Computed values

## InAl3N4 [#156]
PET-MAD-S 1.6 (machine-learned potential) results
remark: without LO-TO splitting
ω_max(Γ): 816 1/cm

## Mg10TlGa [C2]
DFT (PBE) results
N(E) within ~0.4 eV of E_F: 0.395 states/eV per atom

## PbAs2S2Te2 [R-3m]
DFT-LDA results
remark: doubtful: the gap is so narrow that the bands may be inverted
average electron effective mass: 0.08 m_0

## GaInO3 [R32], -0.75% uniaxial strain along [0001]
r2SCAN meta-GGA results
theoretical band gap: 2.33 eV
measured: unstrained GaInO3 (β-Ga2O3 type, C2/m): band gap = 3.3 eV (approximate)

## ZrTi5N6 [#12], -2% (001) biaxial strain
r2SCAN meta-GGA results
N(E) within ~0.4 eV of E_F: 0.400 states/eV per atom
energy relative to the unstrained structure: 14.30 meV/atom
average in-plane stress (tensile positive): -11.59 GPa

## GeSiCSn [#160]
DFT-LDA results
ΔH_f: 0.46 eV atom⁻¹

## Al2SeS [P-6m2]
HSE06 hybrid DFT results
theoretical E_g (direct): 3.066 eV

## Ta3MoO6 [R3]
r2SCAN meta-GGA results
N(E) within ~0.2 eV of E_F: 0.518 states/eV per atom